First-principles data

1. baddeleyite-type HfO2, lanthanum-zirconium pair (La_Hf–Zr_Hf), charge +1, spin 1, about C1 symmetry, nucleus: O with 1 O at 2.10 Å and 4 Hf at 2.20 to 2.45 Å, 4.9 Å from the atom with the most spin: PBEsol on HSE06 geometries ¹⁷O Fermi contact term -26.3 MHz, electron–nuclear dipolar coupling constant T for ¹⁷O (A∥ = A_iso + 2T) -29.9 MHz, electric quadrupole interaction constant eQV_zz/h of O-17 -5.52 MHz, N↑ − N↓ in the atom's Voronoi cell 0.381 electrons